Calculated properties

## isolated slab with 6 metal-atom layers built from bulk ferroelectric Pca21 Hf0.5Zr0.5O2 in the (101) orientation, polar axis c, Hf and Zr in alternate planes, with 3 H2O taken up on each face and 1 × (H⁺ taken off on the positive face and H⁺ added on the negative face) per 37 Å² cell
r2SCAN+rVV10 results
remark: not checked against measurements
average bond length of OH coordinated to 3 cations on the positively polarized surface: 2.25 Å
mean q_Bader of OH bound to 3 cations (P+ surface): -0.67 e

## a free-standing (112) film of 8 cation layers cut from tetragonal (P42/nmc) ZrO2, indexed on a 3.6 × 3.6 × 5.2 Å cell, with 5 H2O taken up on each face per 37 Å² cell
r2SCAN+rVV10 results
remark: not checked against measurements; it may have no barrier to the lower form; only metastable
avg. M–OH bond length (surface OH, bound to 3 cations): 2.35 Å
mean QTAIM charge of surface OH with 3 nearest-neighbour cations: -0.70 e
mean Bader charge of surface H2O species with no bonded cation neighbors: -0.01 e
average M–H2O bond length for surface H2O coordinated to 1 cation: 2.45 Å
mean QTAIM charge of surface H2O with 1 nearest-neighbour cation: -0.02 e

## free-standing α-Ga2O3(01-12) thin film (corundum, R-3c, 8 cation layers), indexed on a 5.0 × 5.0 × 13.4 Å cell, with 1 H2O taken up on each face per 27 Å² cell
r2SCAN+rVV10 results
remark: not checked against measurements
avg. M–OH bond length (surface OH, bound to 3 cations): 2.07 Å
mean QTAIM charge of surface OH with 3 nearest-neighbour cations: -0.65 e

## vacuum-separated HfO2 (011) slab containing 8 cation layers and constructed from the monoclinic structure (space group P21/c), with 3 H2O taken up on each face per 37 Å² cell
r2SCAN+rVV10 results
remark: not checked against measurements
avg. M–OH bond length (surface OH, bound to 3 cations): 2.28 Å
mean QTAIM charge of surface OH with 3 nearest-neighbour cations: -0.70 e
average M–H2O bond length for surface H2O coordinated to 1 cation: 2.30 Å
mean QTAIM charge of surface H2O with 1 nearest-neighbour cation: 0.00 e